Calculations on the (100) surface of KH [Fm-3m] (ending in KH over KH) with DFT (r2SCAN) yield a surface energy γ of 0.2 J/m².

Calculations on Y$_{5}$PTe$_{5}$(0 1 0) surface [C2/m, No. 12] (outermost layer Y$_{5}$PTe$_{5}$, subsurface Y$_{5}$PTe$_{5}$) with r2SCAN+rVV10 yield a surface energy γ of 0.5 J/m².

With DFT (r2SCAN), we obtain for RbF·H$_{2}$O(1 0 0) surface [Pnma, No. 62] (outermost layer O, subsurface 2 H) a surface energy γ of 0.2 J/m².

Calculations on Fe$_{3}$Ge$_{2}$(10$\bar{1}$1) surface [R$\bar{3}$m, No. 166] (outermost layer FeGe, subsurface Ge) with DFT (r2SCAN) yield a surface energy γ of 1.4 J/m².

With DFT (r2SCAN), we obtain for ScGa$_{2}$(0 0 1) surface [Imma, No. 74] (outermost layer Sc, subsurface 2 Ga) a surface energy γ of 1.2 J/m².

With DFT (r2SCAN), we obtain for VW$_{3}$(1 1 0) surface [Fm$\bar{3}$m, No. 225] (outermost layer VW$_{3}$, subsurface VW$_{3}$) a surface energy γ of 3.4 J/m².

With DFT (r2SCAN), we obtain for Zr$_{5}$AlSb$_{3}$(0001) surface [P6$_{3}$/mcm, No. 193] (outermost layer half a plane of Zr$_{2}$Al, subsurface Zr$_{3}$Sb$_{3}$) a surface energy γ of 1.5 J/m².

Calculations on Sc$_{3}$Rh$_{4}$Zn(10$\bar{1}$1) surface [R$\bar{3}$m, No. 166] (outermost layer half a plane of Zn, subsurface Rh) with DFT (r2SCAN) yield a surface energy γ of 2.0 J/m².